Computed values

compound & space group & method & overall share of the valence edge's spins on one axis in HSE06 [%] & valley splitting of the valence edge in HSE06 [meV] \\
\hline
Na$_2$PtSe$_2$ & Cmc2$_1$ & HSE06 with spin-orbit coupling & 60 & 0.000 \\